ωB97X-D3(BJ) predicts that the pre-reactive complex in the gas-phase reaction of RhF6 with (CH3)3CNH2 forming Rh((CH3)3CNH)F5 and HF (quartet) has a r(Rh–F) of the scissile bond of 1.92 Å, a Rh-F Mayer bond order (bond broken by the reaction) of 0.61, a r(H–N) of the scissile bond of 1.04 Å, a H-N Mayer bond order (bond broken by the reaction) of 0.89, a Rh-N bond distance (bond that forms during the reaction) of 3.28 Å and a Rh-N Mayer bond order (bond formed by the reaction) of 0.03.

rev-vdW-DF2 predicts that subsurface interstitial P under the Al-terminated Al3Ti(110) surface (1.4 P atoms/nm², most stable site up to 2.15 Å deep) (remark: a host atom moved far off its site; metastable, as a structure with a displaced host atom lies over 1 eV lower) has a max. host atom displacement of 1.37 Å and a host-lattice strain energy of 2.83 eV.